Compound, Space group, System, Method, Remark, Result, measured
As1 Bi5 Ga6, R3, -, MS0, -, electronic DOS in a window of about ±0.4 eV centered on the Fermi energy 0.100 states/eV per atom, -
Cr1 N6 Nb1 W4, P-6m2, magnetic ordering: ferromagnetic, DFT (PBEsol), -, electronic DOS in a window of about ±0.4 eV centered on the Fermi energy 0.575 states/eV per atom; spin polarisation of the electronic states near the Fermi level 7.45 %; VRH shear modulus G 183.1 GPa; isotropic Young's modulus in the Voigt–Reuss–Hill (VRH) scheme 469.9 GPa; elastic modulus C11 634.5 GPa; elastic modulus C12 168.7 GPa, -
Al7 Co3 Ni2 Pt2, P2/m, +4.5% shear deformation between [010] and [100], PBEsol+SOC, -, electronic DOS in a window of about ±0.4 eV centered on the Fermi energy 0.519 states/eV per atom; maximum atom-resolved spin moment 0.526 μ_B; max. abs. orbital moment on a single atom 0.021 μ_B, -
TaNb2MoS8, Pmm2, -, HSE06+D3(BJ), -, electronic DOS in a window of about ±0.4 eV centered on the Fermi energy 0.370 states/eV per atom, -
Al4 Co1 Ni1 Ru2, Immm, -, SCAN, -, electronic DOS in a window of about ±0.4 eV centered on the Fermi energy 0.318 states/eV per atom, -
NbSe2, P63mc, +1% uniaxial strain along [11-20], HSE06+D3(BJ), -, electronic DOS in a window of about ±0.4 eV centered on the Fermi energy 0.603 states/eV per atom, -
Co1 Mn5 Sn6, Immm, -, DFT (PBEsol), -, electronic DOS in a window of about ±0.4 eV centered on the Fermi energy 0.628 states/eV per atom; spin polarisation of the electronic states near the Fermi level -34.19 %; maximum atom-resolved spin moment 2.291 μ_B, -
Ni5 Sn1, C2/m, alternating spin-up and spin-down (010) planes, BEEF-vdW, -, electronic DOS in a window of about ±0.4 eV centered on the Fermi energy 1.474 states/eV per atom; maximum atom-resolved spin moment 0.000 μ_B, -
Mn1 N1, I4/mmm, "(100) biaxial strain, ε = +2%", DFT (LDA), -, electronic DOS in a window of about ±0.4 eV centered on the Fermi energy 0.707 states/eV per atom; maximum atom-resolved spin moment 2.769 μ_B, "unstrained Mn1 N1 (θ, tetragonally distorted rocksalt, I4/mmm): ordered moment 3.3 μB (for Mn, 298 K, neutron powder diffraction)"
Cu1 Pd1, Pnma, -, mBEEF, doubtful, electronic DOS in a window of about ±0.4 eV centered on the Fermi energy 0.702 states/eV per atom, -
Ti3NbAl12, Im-3m, -, OFR2, -, electronic DOS in a window of about ±0.4 eV centered on the Fermi energy 0.567 states/eV per atom, -
Co2 Ni3 Pt1, R-3m, -, DFT (LDA), -, electronic DOS in a window of about ±0.4 eV centered on the Fermi energy 1.304 states/eV per atom; spin polarisation of the electronic states near the Fermi level -56.15 %; maximum atom-resolved spin moment 1.733 μ_B, -